Task: estimate the scattering in proportion to the density of states in r2SCAN with spin-orbit coupling result for Zn₄P₂Se (I-4m2, #119) (temperature: 300, doping: 18).
Answer: Seebeck coefficient with 10¹⁸ electrons per cm³ at 300 K, with scattering in proportion to the density of states -200 μV/K and Seebeck coefficient with 10¹⁸ holes per cm³ at 300 K, with scattering in proportion to the density of states 363 μV/K